Crystal & System & Theory & Principal ¹⁴N hyperfine value (smallest in size) [MHz] & Principal ¹⁴N hyperfine value (middle in size) [MHz] & Principal ¹⁴N hyperfine value (largest in size) [MHz] & Core-polarization part of the isotropic ¹⁴N hyperfine coupling [MHz] \\
\hline
AlN (aluminium nitride) & Y–N complex (Y$_\text{Al}$–N$_\text{i}$), charge +2, spin 1/2, about C1 symmetry, nucleus: N with 1 N at 1.19 Å, 2 Al at 1.96 to 2.00 Å and 1 Y at 2.42 Å, part of the defect, 1.19 Å from the atom with the most spin & HSE06 & -14.4 & -16.0 & 35.9 & -15.8 \\